Simulation summary

crystal & symmetry & case & method & remark & result \\
\hline
diamond cubic Si & Fd-3m & Pt on Si's site next to interstitial H, charge +1, Cs symmetry, local vibrational mode: the 2nd highest of 2, mainly a stretch of Si-H & DFT-r2SCAN & the structure may be metastable in r2SCAN; may depend on the cell's size and k-points & harm. freq. 911 1/cm; harmonic frequency with the defect's H replaced by D 663 1/cm; wavenumber ν̃ in the harmonic approximation (Si-30 replacing one Si-28 atom 1.77 Å away from the defect's H) 909 1/cm \\
monoclinic hafnia & P2$_1$/c, #14 & N interstitial next to Si substituting for Hf, charge -1, at a 4-fold site of O, C1 symmetry, local vibrational mode: the 3rd highest of 4, mainly a stretch of O-Si & PBEsol at r²SCAN's lattice & its lab check passed, but had no case like this & harm. freq. 863 1/cm \\
amorphous SiO2 with 4.1 OH per nm² & - & band of the skeletal bend at N bonded to two C and Hf (mixed with the torsion of CH3 bonded to N; torsion of CH3 bonded to C; one mode per cell) at the reacting site before the step O-H* + O-Hf(NEtMe)3* → (O)2Hf(NEtMe)2* + HNEtMe (earlier: Hf(NEtMe)4 binds at O-H and loses NEtMe as HNEtMe), 1.5 nm² cell & rev-vdW-DF2 & such values missed their lab check in r2SCAN+rVV10; one small patch, and a learned potential made the glass; less sure, as it couples to atoms that were held & harm. freq. 320 1/cm \\